Simulation summary

Within HSE, Ba₂SrMg₆N₆ (space group P3̄1m, no. 162) (remark: doubtful: it includes the strain energy of another functional's geometry) is found to have an enthalpy of mixing ΔH_mix from the P3̄m1 end members SrMg₂N₂ and BaMg₂N₂ of 9.484 meV atom⁻¹.